- ZnInGaO₄ (IGZO) (R3m), Er_Ga, ordered model, charge q = 0: r2SCAN on-site force constant of Er (softest direction) 18.8 eV/Å², on-site force constant of Er (intermediate direction) 23.5 eV/Å², on-site force constant of Er (stiffest direction) 23.5 eV/Å²
- 4H-SiC (P6$_3$mc), Er-on-C substitution, 4H phase, Er displaced from the quasi-cubic C site on relaxation, +2 charge state with 1 unpaired spin: PBEsol (remark: from a small supercell, whose images affect the defect strongly) on-site force constant of Er (softest direction) 8.6 eV/Å², on-site force constant of Er (intermediate direction) 17.8 eV/Å², on-site force constant of Er (stiffest direction) 37.5 eV/Å²